Calculated properties

Q: What does r²SCAN give for Hf4Ni2SbP [Pm]?
A: The principal component of the electric field gradient at the antimony site is 3.03 ×10²¹ V/m², the EFG asymmetry parameter η at the Sb site is 0.10, the unsigned quadrupole coupling constant (QCC) of Sb is 39.8 MHz, the maximum antimony nuclear quadrupole resonance (NQR) frequency is 11.9 MHz, the principal component of the electric field gradient at the phosphorus site is 1.09 ×10²¹ V/m² and the EFG asymmetry parameter η at the P site is 0.88.

Q: What does r2SCAN+rVV10 give for Sn6GeF16 [C2/c]?
A: The principal component of the electric field gradient at the germanium site is 1.08 ×10²¹ V/m², the EFG asymmetry parameter η at the Ge site is 0.06, the unsigned quadrupole coupling constant (QCC) of Ge is 5.14 MHz and the maximum germanium nuclear quadrupole resonance (NQR) frequency is 0.856 MHz.

Q: What does r²SCAN give for La2NiAl7Ge4 [P-42_1m]?
A: The principal component of the electric field gradient at the lanthanum site is 3.07 ×10²¹ V/m², the EFG asymmetry parameter η at the La site is 0.90, the unsigned quadrupole coupling constant (QCC) of La is 15.3 MHz, the maximum lanthanum nuclear quadrupole resonance (NQR) frequency is 2.99 MHz, the principal component of the electric field gradient at the nickel site is 1.05 ×10²¹ V/m² and the EFG asymmetry parameter η at the Ni site is 0.00.

Q: What does r²SCAN give for Sr3Ca12Mg [P4/mmm]?
A: The principal component of the electric field gradient at the magnesium site is 0.27 ×10²¹ V/m², the EFG asymmetry parameter η at the Mg site is 0.00, the unsigned quadrupole coupling constant (QCC) of Mg is 1.31 MHz and the maximum magnesium nuclear quadrupole resonance (NQR) frequency is 0.394 MHz.